First-principles data

hexagonal GaN, interstitial nickel (Ni_i), charge +2, spin 1, about C3v symmetry, nucleus: Ga with 4 N at 1.93 to 2.01 Å, 3.93 Å from the atom with the most spin, mean of 3 alike | r2SCAN on HSE06 geometries | e²qQ/h for ⁶⁹Ga 16.4 MHz | Voronoi spin population of the atom 0.006 electrons